Simulation summary

## Mg2InC [No. 156]
a learned potential, harmonic, on a structure that the potential relaxed and DFT didn't results
frequency of the softest zone-centre optic mode with a machine-learning interatomic potential (negative when imaginary): -13 1/cm
maximum phonon frequency at Γ from a machine-learned interatomic potential (no NAC): 1561 1/cm
lowest phonon frequency at cell-doubling wavevectors from a machine-learning potential (negative if imaginary): -17 1/cm
largest imaginary phonon frequency from a machine-learning potential (given as negative, 0 if none): -17 1/cm
highest phonon frequency from a machine-learned interatomic potential: 1608 1/cm

## AlB3C3 [No. 62]
DFT-r2SCAN results
magnetic moment: 0.00 μ_B/atom

## Zr4Sb2O13 [No. 9], spin-paired calculation
DFT-r2SCAN results
crystal density: 6.06 g/cm³
cohesive energy per atom: 6.27 eV per atom

## BeCN2 [No. 62]
DFT-r2SCAN results
bulk modulus B0: 107 GPa